DFT results

At the DFT-r2SCAN level, Ba7MnRu16O48 (space group P31m, no. 157) shows a shear modulus of 34 GPa and an elastic modulus (E) of 90 GPa.